At the HSE06 level, F substituting for S in free-standing monolayer GaS shows a most stable charge with Fermi level in mid gap of 1 e, a highest stable charge of 1 e and a lowest stable charge of -1 e.